First-principles data

formula & space group & system & functional & remark & result \\
\hline
germanium(IV) selenide & No. 164 & lattice fixed to that of TiSe2 & DFT (LDA) & doubtful & avg. Fermi velocity vF 4.507 10⁵ m/s \\
Ti2Ni2AlSb & No. 160 & - & PET-OMat-S (machine-learned potential) & without LO-TO splitting & highest-frequency Γ mode without LO–TO splitting 317 cm^-1 \\
Pd2Zn & No. 63 & pressure: 8 GPa & MACE-MPA-0 (machine-learned potential) & - & cell volume per atom 14.2 Å3/atom \\
ordered Zr0.5Ti0.5GeSi & No. 22 & biaxially strained by -1.5% in the (001) plane & DFT-PBEsol & - & cell volume per atom 15.6 Å3/atom \\